Within PBEsol, the band of the C-C stretch of CH bonded to two C (mixed with the bend of CH bonded to two C; the 2nd highest in wavenumber of 3 such; one mode per cell) at the reacting site after the step N-H* + SiPh(OMe)3 → N-SiPh(OMe)2* + MeOH on β-Si$_{3}$N$_{4}$(0001) with 6.0 NH$_{2}$/nm² and 6.0 NH/nm² (supercell cross-section 1.5 nm²) (remark: the product may have lower forms) is found to have a mean length of the stretching bonds of 1.402 Å. A Zn atom (bonded to 4 O; 3.96 Å from the defect) at an O vacancy holding one H (charge -1; as H on metal; the missing O was bonded to 2 Ga and 1 Zn; nearest metals Ga at 1.8 Å, Ga at 1.9 Å, Ga at 3.1 Å, Ga at 3.1 Å and Zn at 3.3 Å) in amorphous Ga-Zn oxide (Ga:Zn = 2:1) was studied in HSE06 on r²SCAN geometries (remark: such values missed their lab check; a learned potential made the glass; metals trap two of the electrons), where its quadrupole coupling C_Q of ⁶⁷Zn equals 11.7 MHz. N on O's site next to Ti on Hf's site in HfZrO4 (Pc) (polar orthorhombic phase, Hf and Zr in alternate (001) planes, charge 0, spin 1/2, on the O site with 2 Hf and 1 Zr at a mean 2.11 Å, about C1 symmetry, nucleus: Ti with 1 N at 1.94 Å and 6 O at 2.02 to 2.32 Å, part of the defect, 1.94 Å from the atom with the most spin) was studied in r²SCAN on HSE06 geometries (remark: not checked against measurements; this charge is never the stable one), where its quadrupole coupling eQVzz/h of ⁴⁷Ti equals 32.4 MHz. A C atom (bonded to H and 2 C) of intact adsorbed acetylacetone (enol) on clean Si$_{0.5}$Ge$_{0.5}$(100)-p(2×2) with buckled dimers (adsorbate coverage of 0.82 per nm²) was studied in PBEsol ΔSCF on r²SCAN+rVV10 geometries (remark: one random arrangement of the alloy), where its core-level C 1s binding energy (from the vacuum level of the adsorbate-free surface, calibrated to one measured line) equals 289.00 eV. A complex of Hf-site Ca and Hf-site Nb (Ca$_\text{Hf}$–Nb$_\text{Hf}$) in monoclinic HfO$_{2}$ (charge -1, atom: Nb with 7 O at 1.87 to 2.28 Å, part of the defect) was studied in r²SCAN ΔSCF (remark: such values missed their lab check, which had only other elements), where its core-level Nb 3d binding-energy shift (relative to Nb on Hf's site at charge +1) equals -0.61 eV, its initial-state part of the Nb 3d shift (relative to Nb on Hf's site at charge +1) equals -0.66 eV and its final-state (screening) part of the Nb 3d shift (relative to Nb on Hf's site at charge +1) equals 0.05 eV. An O atom (of a hydroxyl; neighbours Ga at 1.90 Å (which has 4 O), In at 2.61 Å (6 O); H at 0.984 Å; 0.98 Å from the defect) at interstitial H (charge +1; as a hydroxyl; nearest metals Ga at 2.4 Å, In at 2.6 Å, In at 2.7 Å, In at 2.8 Å and In at 3.1 Å) in amorphous In-Ga-Zn oxide (In:Ga:Zn = 2:1:3) (1 eV broadening, energy scale calibrated to ZnO's measured peak) was studied in r²SCAN with a full core hole (remark: such values missed their lab check; a learned potential made the glass), where its onset of the O K-edge absorption (where the cross-section reaches 0.25 Mb) equals 533.05 eV, its centroid of the O K-edge absorption (over 528 to 548 eV) equals 539.19 eV, its peak energy of the O K-edge absorption (1st of 3 peaks) equals 537.1 eV, its peak energy of the O K-edge absorption (2nd of 3 peaks) equals 539.4 eV and its peak energy of the O K-edge absorption (3rd of 3 peaks) equals 546.5 eV. Ca on Zr's site next to interstitial H in monoclinic ZrO2 (P21/c) (charge -1, atom: O with 1 H at 0.99 Å, 2 Zr at 2.11 to 2.25 Å and 1 Ca at 2.31 Å, 1.0 Å from the defect) was studied in r2SCAN, where its Bader charge of O (ground state) equals -1.37 e and its change in the Bader charge of O (from the perfect crystal) equals -0.07 e. Si-site Cd (Cd$_\text{Si}$) in 4H-SiC (4H polytype, charge 0, spin 1, on the hexagonal site of Si, about Cs symmetry, nucleus: C with 4 Si at 1.88 to 1.89 Å, 2.89 Å from the atom with the most spin) was studied in r²SCAN on HSE06 geometries, where its net spin on the atom (in its Voronoi cell) equals 0.049 electrons. One impact of a neutral 35 eV Ar atom on Cl/Si(100) at a coverage of 10.2 atoms/nm² (starting from the clean p(2×2) buckled-dimer surface) (impinging along the normal, 0.1 Å off the middle of the widest gap between top atoms, lateral distances 0.29 Å to Cl sitting 1.1 Å below the top and 0.60 Å to Si sitting 3.0 Å below the top, 0 K slab) was studied in r²SCAN molecular dynamics (remark: not checked against measurements; one trajectory, not a mean), where its number of the slab's bonds left broken (between the atoms that remain, after relaxing) equals 4 and its number of new bonds in the slab (between the atoms that remain, after relaxing) equals 4. Within PBEsol ΔSCF on HSE06 geometries, an O atom (bonded to 3 Hf at 2.00 to 2.12 Å; 2.6 Å from the defect's centre; 4.5 Å into the amorphous HfO2 from the SiO2/HfO2 interface nearest the channel's upper face) at an O vacancy (charge +2; 3.5 Å into the amorphous HfO2 from the SiO2/HfO2 interface nearest the channel's upper face) in a stack of HfO$_{2}$/SiO$_{2}$/Si(001) (remark: atoms' shifts narrowly missed their lab check; one small model of the interface; atoms move off their sites; the defect has rebonded away from its first site; a final state kept from drawing electrons into an empty level; without the defect, a final state kept from drawing electrons into an empty level) is found to have a core-level O 1s binding-energy shift (relative to the same atom without the defect) of 0.04 eV, an initial-state part of the O 1s shift (relative to the same atom without the defect) of 0.10 eV and a final-state (screening) part of the O 1s shift (relative to the same atom without the defect) of -0.06 eV. Within PBE0-D3(BJ)//ωB97X-D3(BJ), the gas-phase protonolysis Si(CH$_{3}$)$_{3}$(N(CH$_{3}$)$_{2}$) + PH$_{3}$ → CH$_{3}$N(CH$_{3}$)Si(CH$_{3}$)$_{2}$PH$_{2}$ + CH$_{4}$ is found to have a reaction enthalpy at 298 K of -31.9 kJ/mol. Within harmonic transition-state theory on optB88-vdW//rev-vdW-DF2, the dissociation of adsorbed CHOH into adsorbed HCO and H on Ir(100) (remark: the same calculation in rev-vdW-DF2 missed its lab check on barriers) is found to have a log10 of the forward rate constant in s⁻¹ (200 °C) of 10.0, a log10 of the forward rate constant in s⁻¹ (300 °C) of 10.6, a log10 of the forward rate constant in s⁻¹ (400 °C) of 11.1 and a log10 of the backward rate constant in s⁻¹ (300 °C, per site at unit coverages) of 5.6. The step running along the [001] direction on the (110) facet of Rh (Fm-3m) (obtained from the unreconstructed stepped (320) surface with single-layer steps and 6.7 Å terraces) was studied in PBEsol, where its lowering of the step energy by relaxation (per period) equals 12 meV, its number of missing neighbours per period (within 3.20 Å, beyond the terraces') equals 1, its step period equals 3.77 Å and its step height equals 1.33 Å. An O atom (bonded to 1 In and 2 Ga; 3.46 Å from the defect) at interstitial H (charge -1; as H on metal; nearest metals Ga at 1.5 Å, Ga at 2.8 Å, Ga at 3.0 Å, Ga at 3.3 Å and In at 3.4 Å) in amorphous In-Ga oxide (In:Ga = 1:2) was studied in r2SCAN (remark: not checked against measurements; a learned potential made the glass; usually not the lowest form at this charge; without the cell's charged background, about 0.2 eV higher per unit of positive charge; with the core hole its sign may differ), where its initial-state O 1s binding-energy shift (relative to its element's mean in the defect-free film) equals 0.20 eV and its initial-state O 1s binding-energy shift (relative to the same atom without the defect) equals 0.03 eV. Bi on Nb's site at the 1/2⟨111⟩ edge dislocation in Nb (Im-3m) (Burgers vector 1/2⟨111⟩, line along ⟨112⟩, glide plane (110), one defect per 8.0 Å of line) was studied in PBEsol, where its distance from Bi to its nearest atom (in the bulk) equals 2.94 Å and its Löwdin charge of Bi (in the bulk) equals -0.08 e. Within HSE06 on r²SCAN+rVV10 geometries, HfO$_{2}$ in the tetragonal P42/nmc phase with 6.25% tin substitution on the cation sublattice (in-plane cell vectors of the polar phase's (111) plane scaled by 0% biaxial strain, own orientation of lowest energy, one special quasi-random Hf$_{30}$Sn$_{2}$O$_{64}$ cell) (remark: the same calculation in r2SCAN+rVV10 missed its lab check) is found to have an energy relative to the polar Pca21 film of 63.7 meV per formula unit. Within r²SCAN-D4/SMD//B3LYP-D4, the aqueous cleavage of the Si-Si bond of Si(SiH3)(OH)2-SiH3 (a cluster model of silicon) by water (6 further explicit waters, in pure water, an alternative to the lowest path found, associative path) (remark: this method missed its lab check) is found to have a Gibbs energy barrier at 25 °C (largest rise from the reactants or any minimum reached first) of 73.5 kJ/mol. Within optB88-vdW//rev-vdW-DF2, CH2CH2OH adsorbed on Mo(110) precovered with 2.3 acac per nm² (1.75 nm² cell, acac: acetylacetonate) (remark: the same calculation in rev-vdW-DF2 missed its lab check on clean surfaces; the layer has a lower arrangement that the search missed; the clean surface was searched harder than the layer; the clean surface's cell may differ in width) is found to have a change in adsorption energy from the clean surface (positive if weaker) of 0.39 eV. Within HSE06 on r²SCAN geometries, an In atom (with a share of the trapped electrons; neighbours O at 2.08, 2.15, 2.32, 2.33 and 2.47 Å; nearest metal In at 3.04 Å; 1.84 Å from the defect) at an O vacancy with one H 2.3 Å away (charge -1; as H on metal; the missing O was bonded to 2 In and 1 Zn; the metals nearest to the vacant site are In at 1.6 Å, In at 1.8 Å, Zn at 2.3 Å, Zn at 2.8 Å and Zn at 3.3 Å) in amorphous InGaZnO_x (In/Ga/Zn molar ratio 2/1/2) (remark: such values missed their lab check, which had only other elements; a learned potential made the glass; metals trap two of the electrons, and in HSE06 such forms are almost never as stable as charge +1) is found to have a quadrupole coupling C_Q of ¹¹⁵In of -302 MHz and a field-gradient asymmetry η of 0.48. Within HSE06 on r²SCAN geometries, a recoiling N atom in BN (F-43m) (bonded to 4 B, 184-atom cell at 0 K, kicked along [-0.2 -1 -0.57], 29° from pointing at a bonded neighbour, on a line that passes 0.8 Å from the B atom 1.4 Å ahead, one trajectory after a recoil of 35.7 eV) (remark: not checked against measurements) is found to have an energy stored in the relaxed damage of 14.49 eV. Within r²SCAN+rVV10, a slab model of the tetragonal Hf$_{0.5}$Zr$_{0.5}$O$_{2}$ (101) surface (P42/nmc, free-standing, 6 cation layers) (hkl for a, b, c = 3.6, 3.6, 5.2 Å, Hf and Zr on alternating planes, no adsorbates, 1 Be_Hf and 1 V_O in each 45 Å² surface cell, dopants in the first subsurface cation layer) (remark: this method missed its lab check; the doped film is only metastable; the doped film is only metastable with the dopants in the middle; includes a rearrangement of a face with the dopants in the middle) is found to have a segregation energy from the film's middle (negative if favorable) of -0.970 eV per Be. Within PBEsol at r²SCAN's lattice, a complex of Ga-site Cu and Ga-site Si (Cu$_\text{Ga}$–Si$_\text{Ga}$) in zinc-blende GaAs (charge -1, Cs symmetry, local vibrational mode: the 3rd highest of 3) is found to have a harmonic wavenumber (64-site cell, one k-point) of 352 cm-1. an O vacancy near the interface of SiO2 on Si0.5Ge0.5(001) strained to Si (0.9 Å into the Si0.5Ge0.5 from interface 1, total charge 0, reaction: Si-Si + HCl → Si-Cl + H-Si) was studied in HISS (remark: one path at one site in one model; not checked against measurements), where its energy of the initial state relative to the neutral site alone and HCl in the gas equals 0.70 eV, its energy of the transition state relative to the neutral site alone and HCl in the gas equals 1.44 eV and its energy of the final state relative to the neutral site alone and HCl in the gas equals -0.70 eV. Within DD-PBE0 on HSE06 geometries, C on O's site next to Ca on Al's site in α-Al2O3 (R-3c) (charge -1, spin 1, about C1 symmetry, nucleus: Al with 5 O at 1.86 to 2.01 Å and 1 C at 1.94 Å, 1.94 Å from the atom with the most spin) (remark: the isotropic part lacks core polarization) is found to have an isotropic ²⁷Al hyperfine coupling a of 28.2 MHz and an axial ²⁷Al hyperfine coupling b (A∥ = a + 2b) of 5.29 MHz. Within HSE06, O-site Br (Br$_\text{O}$) in beta-Ga$_{2}$O$_{3}$ (charge +2, spin 1/2, on the O site with 3 Ga at a mean 1.91 Å, about C1 symmetry, nucleus: Ga with 4 O at 1.80 to 1.93 Å, 1.93 Å from the atom with the most spin) (remark: this charge is never the stable one) is found to have a quadrupole coupling eQVzz/h of ⁶⁹Ga of 31.2 MHz, a field-gradient asymmetry η of 0.63, a net spin on the atom (in its Voronoi cell) of -0.007 electrons, a net s spin on the atom (in its PAW sphere) of -0.003 electrons and a net p spin on the atom (in its PAW sphere) of -0.007 electrons. Within r²SCAN on r²SCAN+rVV10 geometries, an O atom (in C4H10InO3; bonded to 2 O) of the adsorbed product of the step O-InEt2* + O3 → O-InEt(OOOEt)* (earlier: InEt3 binds at O-H and loses Et as C2H6) on OH-terminated α-cristobalite SiO$_{2}$(101) bearing 4.9 single Si–OH groups per square nanometer (adsorbate coverage of 0.61 per nm²) (remark: the product may have lower forms) is found to have a Bader charge of O (ground state) of -0.07 e, a Bader charge of O (with the core hole, counting its charge) of 0.02 e and an adsorbate's gain of Bader electrons with the core hole (which overstates the charge transfer) of 0.13. Within r²SCAN+rVV10 on r²SCAN geometries, decohesion at a (111) layer of aluminum atoms substituting for copper in Cu (Fm-3m) (Al areal density 6.03 nm⁻², i.e. 1 per 3 in-plane primitive cells, uncharged cell, interlayer spacing 2.06 Å at the cut) (remark: not checked against measurements) is found to have a change in the rigid work of separation per Al atom (from the pure crystal's) of -0.29 eV, a peak traction (in rigid separation, estimated at r2SCAN's peak opening) of 23.0 GPa and a relative change in the peak traction (from the pure crystal's, estimated at r2SCAN's peak opening) of -4.5 %. Within optB86b-vdW on r²SCAN geometries, interstitial Mn in Ni3Si (Pm-3m) (remark: not checked against measurements; it pushes an atom of Ni off its site) is found to have a solution energy (against bulk Mn) of 3.62 eV. F diffusion in the W bulk was studied in PBEsol (remark: the same calculation in r2SCAN missed its lab check), where its activation energy including any defect formation equals 1.04 eV. A complex of O-site N and Mg-site Na (N$_\text{O}$–Na$_\text{Mg}$) in MgO (Fm-3m) (charge -1, spin 1/2, about C4v symmetry, nucleus: Na with 5 O at 2.19 to 2.22 Å and 1 N at 2.21 Å, part of the defect, 2.21 Å from the atom with the most spin) was studied in HSE06 (remark: the isotropic part lacks core polarization), where its principal ²³Na hyperfine value (smallest in size) equals 21.2 MHz, its principal ²³Na hyperfine value (middle in size) equals 21.2 MHz and its principal ²³Na hyperfine value (largest in size) equals 53.7 MHz. gaseous Sr(O2CH) (name: (formato)strontium) was studied in binary-encounter-Bethe (BEB) theory on G0W0 levels//ωB97X-D3(BJ) (remark: not checked against measurements), where its electron energy at the peak of the ionization cross section equals 60 eV. Se at a substitutional site (Se$_\text{C}$) in diamond (C) (spin magnetic moments of 1 and 0 μB in charge states -1 and -2, respectively, metastable in charge state -1) was studied in DD-r²SCAN (remark: such values missed their lab check), where its emission width at 0 K (hole capture at charge -2) equals 0.22 eV.